Simulation summary

At the r²SCAN+rVV10, averaged at 300 K level, Cd₂AsBr in I-42d shows an average effective mass of holes of 1.05 m₀. At the DFT-r2SCAN level, YB₂C₂ in Pbam shows a net spin moment of 0.00 μB per atom. At the HSE06+D3 level, BaCu₂O₄ (barium copper oxide) in P4/mnc shows a theoretical Eg (direct) of 3.37 eV, a theoretical band gap with SOC of 2.84 eV, a crystal density of 5.13 g/cm^3 and an energy relative to competing phases of 92 meV per atom. At the DFT-r2SCAN level, LiTaO2 in R3m shows a net spin moment of 0.00 μB per atom. At the DFT-PBEsol level, CoBeB (cobalt beryllium boride) in Cmcm shows a bulk elastic modulus of 231 GPa. At the r²SCAN+U level, orthoferrite FeYO₃ (remark: without LO-TO splitting) shows a highest optical phonon frequency at Γ of 649 cm-1. According to DFT-r2SCAN, TiNbRu2 in Cmmm has a ΔEf of -0.53 eV/atom. At the DFT-r2SCAN level, LiInTi₂O₆ (lithium indium titanium oxide) in Pmc2₁ shows a bulk elastic modulus of 170 GPa. According to DFT-HSE06, Tl₂GeTe₃ in Pnma has a theoretical Eg (direct) of 1.00 eV. According to DFT-HSE06, Mg₂HgTe₃ (magnesium mercury telluride) in Cc has a theoretical Eg (direct) of 2.07 eV. According to DFT-r2SCAN, Sr₄Zr₃O₁₀ (strontium zirconium oxide) in Pbca has a theoretical energy gap of 4.28 eV. At the DFT-r2SCAN level, the Lu-Cu-Zn-Sn compound Lu₄Cu₃ZnSn₄ in P3m1 shows a bulk elastic modulus of 85 GPa. At the DFT-r2SCAN level, NiFeGe₂P₆ in C2 shows a ΔEf of -0.15 eV/atom. According to DFT-r2SCAN, LaBiAl2S6 in Pmn21 has a ΔEf of -1.31 eV/atom. At the r²SCAN+rVV10 level, the (01-13) In₂CaSbAs surface in P-3m1 shows a specific surface energy of 0.72 J m⁻². According to DFT-r2SCAN, the (110) half-Heusler NiZrGe surface (ISPIN = 1) has a specific surface energy of 2.27 J m⁻².